First-principles data

1. wurtzite GaN (space group P63mc, no. 186), Ga-on-N antisite defect, charge +2, spin 1, about C3v symmetry, nucleus: Ga with 3 N at 1.90 to 1.92 Å and 1 Ga at 2.37 Å, 2.37 Å from the atom with the most spin, mean of 3 alike: r2SCAN on HSE06 geometries ⁶⁹Ga quadrupolar coupling constant C_Q 39.4 MHz, site spin magnetisation (Voronoi-cell integration) 0.166 electrons